DFT results

DD-PBE0 on HSE06 geometries predicts that the (P_In–P_In) defect complex in zinc-blende InP (charge +1, spin 1/2, about C1 symmetry, nucleus: P with 1 P at 2.23 Å and 3 In at 2.59 to 2.64 Å, 4.1 Å from the atom with the most spin) (remark: this charge is never the stable one; the isotropic part lacks core polarization) has a ³¹P isotropic hyperfine interaction a_iso of 87.0 MHz and a ³¹P dipolar HFC A_dip (A∥ = A_iso + 2A_dip) of 19.5 MHz. HSE06 hybrid DFT predicts that the (P_Si–V_Hf) defect complex in hafnon (HfSiO4) (charge 0, spin 1/2, about C1 symmetry, nucleus: P with 4 O at 1.50 to 1.56 Å, part of the defect, 4.4 Å from the atom with the most spin) (remark: this charge is never the stable one; the isotropic part lacks core polarization) has a ³¹P isotropic hyperfine interaction a_iso of -0.30 MHz and a ³¹P dipolar HFC A_dip (A∥ = A_iso + 2A_dip) of 0.34 MHz. r2SCAN on HSE06 geometries predicts that the (Si_Ga–V_Ga) defect complex in zinc-blende GaP (#216) (charge 0, spin 1, about Cs symmetry, nucleus: P with 4 Ga at 2.36 to 2.38 Å, 3.85 Å from the atom with the most spin, mean of 2 alike) (remark: the isotropic part lacks core polarization) has a ³¹P isotropic hyperfine interaction a_iso of 21.7 MHz and a ³¹P dipolar HFC A_dip (A∥ = A_iso + 2A_dip) of 9.11 MHz. r2SCAN on HSE06 geometries gives the point defect P_Si in zircon-type ZrSiO4 (charge -2, spin 1/2, about C1 symmetry, nucleus: P with 3 O at 1.65 to 1.83 Å and 1 Si at 2.45 Å, part of the defect and with the most spin) (remark: this charge is never the stable one; the isotropic part lacks core polarization) a ³¹P isotropic hyperfine interaction a_iso of 1813 MHz and a ³¹P dipolar HFC A_dip (A∥ = A_iso + 2A_dip) of 176 MHz.